Simulation summary

1. hexagonal Re$_{2}$C (rhenium carbide) in P6$_{3}$/mmc, hexagonal, Ag$_\text{Re}$, with 25% silver: PBEsol density of electronic states g(E) within roughly 0.4 eV on either side of the Fermi level 0.515 states/eV per atom
2. hexagonal HfRe$_{2}$ intermetallic in P6$_{3}$/mmc, hexagonal, Hf$_\text{Re}^{0}$ (site 2 of 2), calculated in a cell of 36 atoms: PBEsol density of electronic states g(E) within roughly 0.4 eV on either side of the Fermi level 0.816 states/eV per atom
3. trigonal AgAl intermetallic in P3m1, trigonal: r2SCAN density of electronic states g(E) within roughly 0.4 eV on either side of the Fermi level 0.295 states/eV per atom
4. TaWMo in I4mm, Nb substituting for W, 20% Nb: PBE density of electronic states g(E) within roughly 0.4 eV on either side of the Fermi level 0.494 states/eV per atom
5. cubic CaScPt$_{4}$ intermetallic in F$\bar{4}$3m, cubic, Ti$_\text{Ca}$, 1-in-4 replacement: r2SCAN density of electronic states g(E) within roughly 0.4 eV on either side of the Fermi level 0.620 states/eV per atom
6. monoclinic W$_{3}$VGe$_{2}$Si$_{6}$ in C2/m, monoclinic, Ga$_\text{Si}$ (next to 1 Ge, 4 Si, 3 V and 2 W), 1-in-18 replacement: r2SCAN density of electronic states g(E) within roughly 0.4 eV on either side of the Fermi level 0.267 states/eV per atom
7. orthorhombic W$_{3}$Ge$_{2}$Si$_{4}$ in Fmm2, orthorhombic: rSCAN density of electronic states g(E) within roughly 0.4 eV on either side of the Fermi level 0.137 states/eV per atom
8. cubic thorium monoarsenide (ThAs) in Fm$\bar{3}$m, cubic: LDA (VWN) density of electronic states g(E) within roughly 0.4 eV on either side of the Fermi level 0.603 states/eV per atom
9. delta-CuTi, Vac$_\text{Ti}^{0}$, calculated in a cell of 32 atoms: r2SCAN density of electronic states g(E) within roughly 0.4 eV on either side of the Fermi level 1.146 states/eV per atom
10. monoclinic HfZrTiN$_{3}$ (hafnium zirconium titanium nitride) in C2, monoclinic: PBE density of electronic states g(E) within roughly 0.4 eV on either side of the Fermi level 0.404 states/eV per atom
11. half-Heusler ZnNiSb, Fe$_\text{Ni}$, 1-in-8 replacement: PBE density of electronic states g(E) within roughly 0.4 eV on either side of the Fermi level 0.442 states/eV per atom, near-E$_{F}$ spin polarization -14.17 %, net μ$_{spin}$ per cell 1.944 μ_B, largest single-site spin moment (m$_{max}$) 1.837 μ_B
12. orthorhombic TaNb$_{4}$N$_{5}$ (tantalum niobium nitride) in Amm2, orthorhombic, Cl$_\text{N}$ (site 5 of 5), with 10% chlorine: vdW-DF-cx density of electronic states g(E) within roughly 0.4 eV on either side of the Fermi level 0.228 states/eV per atom
13. monoclinic In$_{3}$NAsSb in Cm, monoclinic: r2SCAN density of electronic states g(E) within roughly 0.4 eV on either side of the Fermi level 0.153 states/eV per atom
14. V5S4 in I4/m, Te substituting for S, 1 in 12: PBEsol density of electronic states g(E) within roughly 0.4 eV on either side of the Fermi level 0.642 states/eV per atom
15. cubic triniobium tin, Vac$_\text{Sn}^{0}$, calculated in a cell of 32 atoms: PBEsol density of electronic states g(E) within roughly 0.4 eV on either side of the Fermi level 1.182 states/eV per atom
16. monoclinic Co$_{2}$IrNiSi$_{4}$ (cobalt iridium nickel silicide) in Pm, monoclinic: PBEsol density of electronic states g(E) within roughly 0.4 eV on either side of the Fermi level 0.394 states/eV per atom
17. RuO2 in P42/mnm, neutral O vacancy, 24-atom cell: PBE density of electronic states g(E) within roughly 0.4 eV on either side of the Fermi level 0.698 states/eV per atom
18. hexagonal Fe$_{6}$GaBi intermetallic in P$\bar{6}$m2, hexagonal: PBE density of electronic states g(E) within roughly 0.4 eV on either side of the Fermi level 0.665 states/eV per atom, near-E$_{F}$ spin polarization -14.21 %, largest single-site spin moment (m$_{max}$) 2.377 μ_B
19. trigonal TiTa$_{2}$NbCo$_{8}$ intermetallic in P3m1, trigonal, Al$_\text{Co}$ (site 1 of 4), with 4.17% aluminum: PBEsol density of electronic states g(E) within roughly 0.4 eV on either side of the Fermi level 1.380 states/eV per atom, near-E$_{F}$ spin polarization -6.70 %, net μ$_{spin}$ per cell 5.947 μ_B, largest single-site spin moment (m$_{max}$) 0.629 μ_B
20. hexagonal TaWSe$_{4}$ (tantalum tungsten selenide) in P$\bar{6}$m2, hexagonal: optB88-vdW density of electronic states g(E) within roughly 0.4 eV on either side of the Fermi level 0.365 states/eV per atom
21. trigonal GaB$_{2}$AsSb$_{2}$ in P3m1, trigonal, Si$_\text{B}$ (next to 3 As and 1 Sb), 1-in-8 replacement: LDA density of electronic states g(E) within roughly 0.4 eV on either side of the Fermi level 0.193 states/eV per atom
22. PtCuAl3 in P-3m1: PBE density of electronic states g(E) within roughly 0.4 eV on either side of the Fermi level 0.193 states/eV per atom
23. HfTaTi2O8 in Cmm2: r2SCAN (remark: doubtful) density of electronic states g(E) within roughly 0.4 eV on either side of the Fermi level 0.301 states/eV per atom, near-E$_{F}$ spin polarization 80.93 %
24. CdSiAs2 in R3m, neutral Cd vacancy, 28-atom cell: PBE+D3 density of electronic states g(E) within roughly 0.4 eV on either side of the Fermi level 0.320 states/eV per atom